According to r2SCAN+SOC, Mg2Zn2TeSe3 in R3m (remark: doubtful: it includes the strain energy of another functional's geometry) has an energy of mixing from MgZnSe2 and MgZnTe2 in the R3m structure of 46.48 meV/atom.